crystal & case & theory & remark & C-H bond length in the transition state (breaking bond) [angstrom] & transition-state imaginary-mode wavenumber with immobile slab atoms, sign dropped [cm⁻¹] & Q$_{ads}$^TS (Bader, net) [e] & ZPE(TS) − ZPE(reactant state) [eV] \\
\hline
CH$_3$CH$_2$CHC(ads) → CH$_3$CHCHC(ads) + H(ads) on the Ir(100) surface & - & rev-vdW-DF2 & - & 1.21 & 69 & -0.24 & -0.07 \\
the reaction Rh(CH2CHCH2)3* → Rh(CH2CHCH2)2(CH2CHCH)* + H* on Rh(111) precovered with 10.2 O per nm² & 1.57 nm² cell & rev-vdW-DF2 & - & 1.61 & 610 & 0.60 & -0.14 \\
reaction Ti(N(CH3)2)2Cl2* → Ti(CH3NCH2)(N(CH3)2)Cl2* + H* on Al-terminated Al3Ti(110) precovered with 17.1 Al per nm² & 1.4 nm² cell & rev-vdW-DF2 & - & 1.59 & 944 & -1.15 & -0.18 \\
CH$_3$C(CH$_3$)CH$_3$* dissociation to CH$_3$C(CH$_2$)CH$_3$* + H* over Si-precovered, Si-terminated tetragonal WSi$_2$(112) (14.5 adatoms/nm²) & 1.24 nm² cell & rev-vdW-DF2 & the layer rearranges into a lower form than its reference; the search may have missed a lower arrangement of the layer & 1.85 & 586 & -0.70 & -0.17 \\
loss of one H atom from adsorbed CH$_3$CH$_2$OH to the Ru(0001) surface, leaving CH$_3$CHOH* and H*, at a CH$_3$ precoverage of 5.9 per nm² & 1.02 nm² cell & rev-vdW-DF2 & - & 1.54 & 911 & -0.15 & -0.15 \\